First-principles data

At the r²SCAN level, a (111)-oriented Mg6CBi2 surface [Fm-3m, no. 225] shows an E_surf of 0.61 J m-2.
According to r²SCAN, Li4ReO5 [I4/m, no. 87] has a calculated band gap of 0.00 eV.
According to HSE06, Mg3BiSb5 [I212121, no. 24] has a calculated band gap of 1.19 eV.
According to r2SCAN+rVV10, a (203)-oriented K2Cu3Se3 surface [C2/m, no. 12] has an E_surf of 0.36 J m-2.
At the TASK level, ZnBe7O8 [P3m1, no. 156] shows a calculated band gap of 7.08 eV.
According to r²SCAN, a (001)-oriented BaPt2Be2 surface [I4/mmm, no. 139] has an E_vac − EF of 1.70 eV.
At the r2SCAN+rVV10 level, HfSBr [R3m, no. 160] (remark: the magnetic order is undecided) shows a net magnetic moment μ of 0.27 μB/atom.
At the r²SCAN level, Co3Ge2As [P-62m] shows a density of 8.05 g/cc, an energy relative to competing phases of 99 meV atom⁻¹, a cohesive energy Ec of 4.18 eV/atom and a density of states at the Fermi energy of 0.50 per eV per atom.